Calculated properties

We ran PBE on Nb4Ta2C3 (No. 12) (C2/m atomic arrangement with 39% mixed pairs) (remark: doubtful: it includes the strain energy of another functional's geometry) and found that its energy relative to the C2/m order with 50% unlike pairs is 0.819 meV/atom.
When ZnMg2O3 (No. 12) (C2/m atomic arrangement with 44% mixed pairs) is calculated with revTPSS (remark: doubtful: it includes the strain energy of another functional's geometry), the energy relative to the C2/m order with 50% unlike pairs is 2.182 meV/atom.
We ran PBE on Sc2YN3 (No. 164) and found that its energy relative to the C2/m order with 50% unlike pairs is -10.41 meV/atom.
We ran LDA on Hf2TaC3 (C2/m) (C2/m order with 44% unlike pairs) (remark: doubtful: it includes the strain energy of another functional's geometry) and found that its energy relative to the C2/m order with 50% unlike pairs is -6.979 meV/atom.
When Zn2MgO3 (No. 164) is calculated with PBEsol, the energy relative to the C2/m order with 50% unlike pairs is 3.332 meV/atom.
We ran MACE-MPA-0 (machine-learned potential) on InSc2N3 (No. 164) and found that its energy relative to the C2/m order with 50% unlike pairs is 11.92 meV/atom.